DFT results

According to LDA, trigonal PtHf2S4Se2 (P3m1) has a heat of formation of -1.22 eV atom⁻¹.
At the HSE06+D3(BJ) level, triclinic SnTiNbTaS8 (P-1) shows a density of states N(E) averaged over approximately EF ± 0.4 eV of 0.339 states/eV per atom and a frequency of the highest optical mode at Γ in the computed cell of 368.9 1/cm.
At the PBEsol level, La3YIn4S12 (Pm) (remark: doubtful: the cell and its end members may not have kept one structure) shows an alloy formation enthalpy from the Pnma parent compounds YInS3 and LaInS3 of 1.802 meV per atom.
According to PBEsol, L12 yttrium trialuminide has a stiffness matrix element C44 of 67.72 GPa, a νH of 0.182, a longitudinal wave velocity of the polycrystalline aggregate of 6.714 km/s, a speed of sound (shear waves, polycrystal) of 4.185 km/s and a Debye temperature derived from elastic moduli of 516.6 K.
According to r²SCAN, tetragonal Al3Ni2Ru (P4/mmm) has an incompressibility of 187 GPa.
According to HSE06, orthorhombic Au2Cs3I (Immm) (-2% uniaxial deformation along [001]) has a unit-cell edge length a of 5.423 Å, a cell parameter along the b axis of 7.624 Å, a c-axis length of 15.78 Å, a density of 4.679 g/cc, a mean nearest-neighbour (NN) spacing of 3.739 Å and a shortest bond length from Cs to its first coordination sphere of 3.715 Å.
According to PBEsol, BaSr2CaO4 (Cmmm) (remark: without LO-TO splitting) has a maximum zone-center phonon frequency (no LO-TO splitting) of 427 1/cm.
According to PBEsol, orthorhombic platinum digermanide (Pnnm) (keeping the PtSi2 lattice) has an EPC constant λ of 0.402 and a mean free path le of conduction electrons at 300 K of 8.257 nm.
According to PBEsol, orthorhombic Ni2LaSi (Pmmn) has a heat of formation of -0.66 eV atom⁻¹.
According to r²SCAN, VMoAs2 (P-3m1) has an ab-plane electron-phonon resistivity at 300 K of 45.30 uOhm cm, a c-axis resistivity due to electron-phonon scattering at 300 K of 25.17 uOhm cm, an EPC constant λ of 0.346 and a mean free path le of conduction electrons at 300 K of 4.579 nm.
At the HSE06 level, Ga7PSb6 (I-4m2) shows a calculated electronic band gap of 0.77 eV.
At the PBEsol level, monoclinic HfLu2O5 (C2/c) shows a Debye temperature derived from elastic moduli of 373.3 K.
According to PBEsol, tetragonal PbZnAg2Se4 (I-4) has an arithmetic mean of the Voigt and Reuss shear moduli of 14.09 GPa, a modulus of elasticity (Hill average) of 38.89 GPa, a stiffness matrix element C11 of 65.47 GPa, a stiffness matrix element C12 of 50.43 GPa, a stiffness matrix element C13 of 48.15 GPa and a stiffness matrix element C33 of 63.50 GPa.
According to rVV10, triclinic TaCsOBrF3 (P1) has a heat of formation of -2.92 eV atom⁻¹.
According to PBEsol, trigonal CaSWO6 (P3) (remark: doubtful) has a me* of 2.53 mₑ.
According to sX-LDA, C2BiSbO6 (R3m) has a cell volume per atom of 12.4 Å³ per atom.
At the PBEsol level, InHCl (Immm) shows a density of 2.785 g/cc, a mean nearest-neighbour (NN) spacing of 2.124 Å, a unit-cell edge length a of 4.252 Å, a cell parameter along the b axis of 4.326 Å, a c-axis length of 19.61 Å and an average Cl-site bond length (9 nearest neighbors) of 3.352 Å.
According to r²SCAN+SOC, orthorhombic Bi2Sn2Ca3Ba (Fmmm) has a density of states N(E) averaged over approximately EF ± 0.4 eV of 0.444 states/eV per atom.
At the PBEsol level, rhombohedral Ag2RhBa (R3m) shows a ρ(300 K) of 12.9 uOhm cm.
At the r²SCAN level, InGaAl2P4 (P-4m2) shows a calculated direct gap Eg,dir of 1.987 eV.
According to ωB97X, triclinic SnCsTeS2 (P1) has a calculated electronic band gap of 6.39 eV.
According to PBEsol, cubic hafnium disulfide (Fd-3m) has an arithmetic mean of the Voigt and Reuss shear moduli of 31.51 GPa, a modulus of elasticity (Hill average) of 76.99 GPa, a stiffness matrix element C11 of 75.86 GPa, a stiffness matrix element C12 of 31.23 GPa, a stiffness matrix element C44 of 39.70 GPa and a νH of 0.222.
According to r²SCAN, monoclinic ZnMnSr2O2S2 (Cm) has a cell volume per atom of 19.5 Å³ per atom.
According to r²SCAN, monoclinic Ga2InBSb4 (Pm) has a density of 5.677 g/cc, a mean nearest-neighbour (NN) spacing of 2.507 Å, a unit-cell edge length a of 7.407 Å, a cell parameter along the b axis of 4.238 Å, a c-axis length of 7.466 Å and a lattice angle β of the conventional cell of 110.2 degrees.
At the HSEsol level, orthorhombic SnHf2 (Cmmm) (under biaxial strain of +1% in the (100) plane) shows a density of states N(E) averaged over approximately EF ± 0.2 eV of 0.489 states/eV per atom, a strain energy Es of 1.846 meV per atom and an average in-plane stress (tensile positive) of 1.373 GPa.
According to PET-OMat-S (machine-learned potential), monoclinic GaTa2B (Cm) has a cell volume per atom of 15.2 Å³ per atom.
At the PBEsol+D3(BJ) level, rhombohedral potassium dichloroargentate (R-3m) (remark: doubtful: it relaxed to a cell whose proportions differ from the given one's by over 8%) shows a cell volume per atom of 32.9 Å³ per atom.
According to r²SCAN, monoclinic Ta2NiS2O4 (Cm) has a mean separation ⟨d⟩ between oxygen and its 3 closest neighbors of 2.072 Å and a mean separation ⟨d⟩ between sulfur and its 3 closest neighbors of 2.417 Å.
At the PET-OMAD-S (machine-learned potential) level, trigonal Al3NPAs (P3m1) shows a stiffness matrix element C44 of 38.45 GPa, a νH of 0.326, a Vickers hardness predicted by an empirical model of 5.495 GPa, a longitudinal wave velocity of the polycrystalline aggregate of 6.666 km/s, a speed of sound (shear waves, polycrystal) of 3.389 km/s and a Debye temperature derived from elastic moduli of 435.2 K.
According to HSE06, Sn2CP4 (Aea2) (remark: doubtful: it includes the strain energy of another functional's geometry) has a heat of formation of 0.43 eV atom⁻¹.
According to PBEsol, SrLaLiSSe2 (Cmcm) has an incompressibility of 46 GPa.
According to HISS, orthorhombic Be3Hg2S2Te3 (Imm2) has a calculated electronic band gap of 1.18 eV.